evGW0 from r2SCAN run on rhombohedral SiO₂N (R3) finished: minimum direct band gap (evGW0) = 10.94 eV